- Cd1 O4 Pb3 [#99], sheet, 1 monolayer: PBE0@PBE theoretical electronic band gap 3.42 eV